Formula & System & Functional & Remark & ¹⁷O NMR quadrupolar coupling parameter C_Q [MHz] \\
\hline
gallium zinc oxide (amorphous, 1 Ga per 1 Zn) & O atom (bonded to 3 Ga and 1 Zn at 1.90 to 2.33 Å), pristine, quenched model 8 & HSE06 on r2SCAN geometries & such values missed their lab check; a learned potential made the glass & -3.00 \\
In-Ga-Zn oxide (amorphous, 2:3:1 metal atomic ratio) & O atom (bonded to 2 In and 1 Zn; 3.81 Å from the defect) at interstitial H (charge -1; as H on metal; nearest metals In at 2.0 Å, In at 2.0 Å, Ga at 2.6 Å, Zn at 3.2 Å and In at 3.3 Å) & HSE06 on r2SCAN geometries & such values missed their lab check; a learned potential made the glass; usually not the lowest form at this charge & 6.11 \\